DFT results

crystal & symmetry & case & functional & remark & result \\
\hline
clean InP(110) surface & - & F atom (bonded to P of the surface) of reacted XeF2 (split into Xe (with no bond to the surface), F (on P) and F (on In)), coverage 0.68 per nm² & HSE06 ΔSCF on r2SCAN+rVV10 geometries & not checked against measurements; other products may be lower & F 1s core-level shift (CLS) from the line of F bound to Xe in gas-phase XeF2 -0.54 eV \\
H/Si(100)-(2×1) (1 ML, one H per dimer atom) & - & F atom (bonded to Si of the surface; one of 2 alike) of reacted SF6 (split into F4S (with no bond to the surface) and 2 × F (on Si)), coverage 0.85 per nm² & PBEsol ΔSCF on r2SCAN+rVV10 geometries & not checked against measurements; other products may be lower & F 1s core-level shift (CLS) from the line of F bound to S in gas-phase SF6 -4.14 eV \\
bare monoclinic HfO2(-111) & - & F atom (bonded to C, and to Hf of the surface) of intact adsorbed hexafluoroacetylacetone (enol), coverage 0.76 per nm² & r2SCAN ΔSCF on r2SCAN+rVV10 geometries & not checked against measurements; at best metastable, as a reacted form is lower & ΔBE(F 1s) relative to F in gas-phase hfacH with F–C bond length 1.32 Å -1.46 eV; initial-state part of the F 1s shift (relative to F bonded to C in gaseous Hhfac, 1.32 Å from its heavy neighbour) 0.05 eV; final-state (screening) part of the F 1s shift (relative to F bonded to C in gaseous Hhfac, 1.32 Å from its heavy neighbour) -1.51 eV \\
AlN(0001), with NH2 on three in four of the top Al atoms and NH3 on the rest & - & F atom (bonded to B; accepting 2 H bonds from N; one of 3 alike) of intact adsorbed BF3, coverage 1.00 per nm² & r2SCAN ΔSCF on r2SCAN+rVV10 geometries & not checked against measurements; the slab has an unscreened polarization field & F 1s core-level shift (CLS) from the line of F bound to B in gas-phase BF3 -4.98 eV; initial-state contribution to the fluorine 1s chemical shift from fluorine bonded to boron in BF3 vapour -3.08 eV; final-state contribution to the F 1s core-level shift relative to F bonded to B in gas-phase BF3 -1.90 eV \\
pristine α-Al2O3(0001) & - & F atom (bonded to B; one of 2 alike) of intact adsorbed BF3, coverage 0.73 per nm² & r2SCAN ΔSCF on r2SCAN+rVV10 geometries & not checked against measurements; partly dissociated, with a bond stretched by over 18% & F 1s core-level shift (CLS) from the line of F bound to B in gas-phase BF3 -3.45 eV; initial-state contribution to the fluorine 1s chemical shift from fluorine bonded to boron in BF3 vapour -1.99 eV; final-state contribution to the F 1s core-level shift relative to F bonded to B in gas-phase BF3 -1.46 eV \\
wurtzite GaN & P63mc & F_N-O_N associate, charge +1, atom: F with 3 Ga at 1.91 to 2.43 Å, part of the defect & PBEsol ΔSCF on r2SCAN geometries & such values missed their lab check, which had only other elements & F 1s core-level binding energy shift relative to substitutional F on the N site in charge state +2 -1.17 eV \\
adsorbate-free Mo(110) & - & F atom (bonded to 3 Mo of the surface; one of 3 alike) of the adsorbed product of the step WF4* → WF3* + F* (earlier: WF6 dissociates at its bond to F, then the fragment gives F to the face), coverage 0.89 per nm² & PBEsol ΔSCF on r2SCAN+rVV10 geometries & not checked against measurements; the product may have lower forms & F 1s core-level shift (CLS) from F bound to W in gas-phase WF6 after conversion to the vacuum scale by adding the adsorbate-free surface's work function -3.93 eV \\
bare cubic TaN(100), distorted & - & F atom (bonded to Mo; 2.1 Å above the adsorbate-free surface's top heavy atom) of intact adsorbed MoF6, coverage 0.65 per nm² & RPBE ΔSCF on r2SCAN+rVV10 geometries & not checked against measurements; the thin slab distorts; the surface is metastable, as it has a lower form; the slab is probably too thin, so it may be 0.4 eV off; at best metastable, as a reacted form is lower & F 1s core-level shift (CLS) from F bound to Mo in gas-phase MoF6 after conversion to the vacuum scale by adding the adsorbate-free surface's work function -6.28 eV \\